Simulation summary

compound; case; method; remark; result
clean amorphous HfO2 surface; Cl atom (bonded to Hf of the surface) of reacted SiMe3Cl (split into C3H9Si (on O) and Cl (on Hf)), adsorbed at an areal density of 0.84/nm²; r2SCAN+rVV10; "one small patch, and a learned potential made the glass; other products may be lower"; "bond length between adsorbate Cl and surface Hf 2.39 Å; Δz above the uppermost heavy atom of the adsorbate-free surface 0.5 Å"
fluorinated α-Al2O3(1-102) slab with 8.2 terminal plus 8.2 bridging F/nm²; "Cl atom (in Cl3Hf; bonded to Hf; one of 3 alike) of reacted HfCl4 (split into Cl3Hf (on F) and Cl (on Al)), adsorbed at an areal density of 0.82/nm²"; r2SCAN+rVV10; "the surface is metastable, as it has a lower form; other products may be lower"; "Cl-Hf bond distance 2.29 Å; Δz above the uppermost heavy atom of the adsorbate-free surface 2.3 Å"